Simulation summary

CaO (space group P63/mmc), (10-11) surface, 8.3 Å film | hybrid DFT (HSE06) | calculated direct band gap: 3.606 eV; vs expt.: bulk CaO (NaCl type, Fm-3m): smallest direct gap 6.88 eV (single crystal, 2 K, direct gap at X point)
ordered GeSe0.5Te0.5 (space group #26), 2D sheet, 1 layer thick | rev-vdW-DF2 | formation energy: 0.0 eV atom⁻¹
Hf2Cu2SnSiAs2 (space group #115) | OFR2 | density of states within about 0.4 eV of the Fermi energy: 0.195 states/eV per atom
CaLaZn (space group #107) | DFT (r2SCAN) | calculated bandgap: 0.0 eV
Pd8AgTe2(100) surface (space group #12), 13.8 Å thick layer | DFT (LDA) | surface energy γ: 1.0 J m⁻²
Sr2ZnO3 (space group #71), S-for-O substitution (SO) (next to 1 Zn), 1 out of 15 | BLYP+D3 (remark: doubtful: it includes the strain energy of another functional's geometry) | substitution energy E_sub: 2.4 eV
Lu2SnGeO7 (space group #74) | TASK | harmonic mean of the directional hole effective masses: 1.983 m_0
CsVS2 (space group #15) | MS1 (remark: doubtful: it includes the strain energy of another functional's geometry) | formation energy: -1.2 eV atom⁻¹
Y2CoNi3Si2Ge2 (space group I212121) | DFT (r2SCAN) | volume: 15 Å3/atom
RhSn2 (space group #140) | LAK | density of states within about 0.4 eV of the Fermi energy: 0.360 states/eV per atom
TaPd8(100) surface (space group #139), 16.5 Å thick layer | DFT (PBEsol) | density of states within about 0.2 eV of the Fermi energy: 0.912 states/eV per atom
ordered Mg0.5Zn0.5Ga3 (space group #123), neutral Ga monovacancy (VGa) (next to 8 Ga and 4 Mg), supercell size: 32 atoms, reference: pure elements | AM05 (remark: doubtful: it includes the strain energy of another functional's geometry) | energy of formation: 0.3 eV
Ru2GaB (space group P21/m), Zn substituting for Ga, 1 in 8 | hybrid DFT (HSE06) | density of states within about 0.4 eV of the Fermi energy: 0.229 states/eV per atom
Mo5WSi2 (space group P-4m2) | hybrid DFT (HSE06) | polycrystalline longitudinal elastic wave velocity v_l: 6.829 km s⁻¹ | v_t (polycrystal): 3.810 km s⁻¹ | Debye temperature from elastic constants: 519.0 K
Zr3PtNiAuZn3 (space group #143), neutral Au on the Zn site (AuZn), supercell size: 27 atoms, reference: pure elements | DFT (r2SCAN) | energy of formation: 0.0 eV
Ta5NbMo6(001) surface (space group #71), 13.5 Å thick layer | HSE12s (remark: doubtful: it includes the strain energy of another functional's geometry) | surface energy γ: 3.1 J m⁻²
TaFe2Sn (space group #225), neutral Sn on the Ta site (SnTa), 32-atom host supercell | PBEsol+DMFT (remark: not the ground state) | maximum long-time d-shell magnetic moment in the paramagnetic phase: 0.907 μ_B | instantaneous d-shell moment (maximum over sites): 1.862 μ_B
AuAl (space group #62) | DFT (PBEsol) | calculated bandgap: 0.0 eV; vs expt.: AuAl (monoclinic B31, P21/m): band gap 0 eV (metallic, no gap)
Cu5Sb (space group #12) | DFT (PBEsol) | calculated bandgap: 0.0 eV
Ag12In6Sn (space group #148), neutral In monovacancy (VIn), supercell size: 38 atoms, reference: pure elements | hybrid DFT (HSE06) (remark: doubtful: it includes the strain energy of another functional's geometry) | energy of formation: 0.1 eV
Sn3GeS3Se5 (space group #156), Cr-for-Sn substitution (CrSn) (site 2 of 3), 1 out of 12 | DFT (r2SCAN) | total magnetic moment per cell: 2.041 μ_B | largest single-site spin moment (m_max): 2.896 μ_B
Hf4ZrSSe9 (space group #8) | PET-MAD-S 1.6+D3(BJ) (machine-learned potential) | formation energy: -1.6 eV atom⁻¹
2H-BaNiO3 (space group P63/mmc), Lu substituting for Ba, 1 in 6 | PBEsol+U | total magnetic moment per cell: 1 μ_B | largest single-site spin moment (m_max): 0.868 μ_B
K2NaCrH6(110) surface (space group #225), 5.7 Å thick layer | hybrid DFT (HSE06) | net spin moment: 0.3 μB per atom
Pb4Cd2Se5Te (space group #164), neutral Pb on the Se site (PbSe) (site 1 of 3), supercell size: 36 atoms, reference: pure elements | DFT (r2SCAN) | energy of formation: 2.7 eV
Mg4AuCu (space group #97), neutral Mg on the Cu site (MgCu), 48-atom host supercell | DFT (LDA) | density of states within about 0.4 eV of the Fermi energy: 0.353 states/eV per atom
Ra2CuPoO6 (space group Fm-3m) | PBEsol+U | density of states within about 0.4 eV of the Fermi energy: 0.485 states/eV per atom
ordered Bi2Se0.5Te2.5 (space group #10) | HLE16 | onset of the high-absorption region (α ≥ 10/μm): 1.535 eV | reflectivity R(λ = 589 nm): 60.07 % | index of refraction n for 589 nm light: 6.318 | index of refraction n for 193 nm light: 0.736 | extinction coefficient κ (λ = 193 nm): 0.710
KLiMgO2(100) surface (space group #12), 9.3 Å thick layer | DFT (r2SCAN) | calculated bandgap: 3.3 eV
Si6C5Ge (space group P-4m2), neutral C vacancy (site 2 of 3), 48-atom cell | DFT (r2SCAN) | density of states within about 0.4 eV of the Fermi energy: 0.096 states/eV per atom
La3Zn2Ga (space group #123), Li-for-Zn substitution (LiZn), 1 out of 8 | HISS | density of states within about 0.4 eV of the Fermi energy: 0.715 states/eV per atom
Ge7Si5 (space group #6), neutral Si monovacancy (VSi) (site 2 of 5), silicon-rich, 24 atoms/cell | MACE-MPA-0 (machine-learned potential) | energy of formation: 2.3 eV